Simulation summary

non-crystalline InGaZnO₄ formed by cooling at 270 kelvin per picosecond, O atom (bonded to 3 Ga; 3.01 Å from the defect) at an O vacancy (charge 0; the missing O was bonded to 1 In, 2 Ga and 1 Zn; nearest metals In at 1.2 Å, Ga at 1.7 Å, Ga at 2.3 Å, Zn at 2.6 Å and In at 3.6 Å); r2SCAN (remark: not checked against measurements; a learned potential made the glass; with the core hole its sign may differ); initial-state O 1s core-level shift (CLS) from the mean O binding energy in the defect-free film: 0.13 eV; change in the atom's initial-state O 1s binding energy on introducing the defect: -0.07 eV